Computed values

| Compound | Symmetry | Case | Method | Calculated direct band gap [eV] |
|---|---|---|---|---|
| PbAl2SnO6 | I-42m | - | HSE06@PBE | 2.754 |
| ordered Si$_{0.5}$Ge$_{0.5}$ | #53 | under +4.5% shear between [100] and [010] | B3PW91 | 1.512 |
| ordered Si$_{1.5}$Ge$_{1.5}$N$_{4}$ | #6 | under +3% shear between [100] and [010] | revPBE | 3.241 |
| W$_{2}$TeO$_{9}$ | #65 | uniaxial strain ∥ [001]: -3.6% | HSE06@PBE | 3.066 |